Simulation summary

Q: What does r2SCAN meta-GGA give for Hf-doped Σ13 (431)[-111] symmetric tilt grain boundary in bcc Mo (solute on the Mo site 2.3 Å away from the interface plane, boundary area of 1.01 nm² per solute atom) (remark: this method missed its lab check)?
A: The segregation energy from a substitutional site in bulk Mo (negative if bound) is 0.17 eV.